Simulation summary

the reaction Al(CH3)3Cl* + Rh(PF3)2* → Rh(CH3)(PF3)2* + Al(CH3)2Cl* on Al/Rh-terminated RhAl(110) was studied in optB88-vdW//rev-vdW-DF2 (remark: the same calculation in rev-vdW-DF2 missed its lab check; a pose with a barely broken bond is lower; only an estimate, as no saddle converged; further bonds break past the saddle), where its activation barrier with respect to the separately adsorbed reactants equals 1.33 eV.

the reaction CoCl2* + B* → CoCl* + BCl* on the Co(0001) surface was studied in RPBE//rev-vdW-DF2 (remark: the saddle is only one stage's, and another may be higher; a lower path, on which other bonds change too, may exist; DFT didn't follow the whole path), where its activation barrier with respect to the separately adsorbed reactants equals 0.39 eV.

Within RPBE//rev-vdW-DF2, the surface reaction between MoF5* and BH2* giving MoF4* and BH2F* on molybdenum (110) (remark: the saddle is only one stage's, and another may be higher; DFT didn't follow the whole path) is found to have an activation barrier with respect to the separately adsorbed reactants of 0.84 eV.

the reaction CH2CHCH2* + O* → CH2CHCH* + OH* on the Ir(111) surface was studied in rev-vdW-DF2 (remark: this method missed its lab check; a lower path, on which other bonds change too, may exist), where its activation barrier with respect to the separately adsorbed reactants equals 1.38 eV.

the reaction CH2CCH2* + O* → CH2CCH* + OH* on Ru(10-11) was studied in RPBE//rev-vdW-DF2, where its activation barrier with respect to the separately adsorbed reactants equals 1.20 eV.

Within rev-vdW-DF2, the surface step Ti(CH3)Cl3* + H* → TiCl3* + CH4* on the N/Ti-terminated (100) face of TiN (remark: this method missed its lab check) is found to have an activation barrier with respect to the separately adsorbed reactants of 0.45 eV.

Within optB88-vdW//rev-vdW-DF2, the reaction C2H2* + O* → CHC* + OH* on the Ni(111) surface (remark: the same calculation in rev-vdW-DF2 missed its lab check) is found to have an activation barrier with respect to the separately adsorbed reactants of 1.61 eV.

Within r2SCAN+rVV10//rev-vdW-DF2, the Langmuir–Hinshelwood reaction between Mo(NH)Cl4* and H* giving Mo(NH)Cl3* and HCl* on Mo/N-terminated beta-Mo2N(001) (remark: the same calculation in rev-vdW-DF2 missed its lab check; close to its periodic image, so may depend on the cell's size; only an estimate, as no saddle converged) is found to have an activation barrier with respect to the separately adsorbed reactants of 3.16 eV.

the reaction ZrI4* + H* → ZrI3* + HI* on Si-terminated ZrSi2(021) (axes c < a < b) was studied in rev-vdW-DF2 (remark: this method missed its lab check; the saddle is mainly another motion than the bond's breaking), where its activation barrier with respect to the separately adsorbed reactants equals 1.87 eV.

Within optB88-vdW//rev-vdW-DF2, the reaction Al(CH3)3Cl* + NiCl* → Al(CH3)2Cl* + Ni(CH3)Cl* on Al/Ni-terminated NiAl(110) (remark: the same calculation in rev-vdW-DF2 missed its lab check; the path may rise further; only an estimate, as no saddle converged) is found to have an activation barrier with respect to the separately adsorbed reactants of 0.38 eV.

the reaction Rh(CH2CHCH2)3* + H* → Rh(CH2CHCH2)2* + CH3CHCH2* on the Rh(111) surface was studied in rev-vdW-DF2 (remark: this method missed its lab check; only an estimate, as no saddle converged), where its activation barrier with respect to the separately adsorbed reactants equals 0.48 eV.

the reaction CH2C(O)CHNCH2O* + O* → CH2C(O)CHNCHO* + OH* on the Cu(111) surface was studied in RPBE//rev-vdW-DF2, where its activation barrier with respect to the separately adsorbed reactants equals 0.88 eV.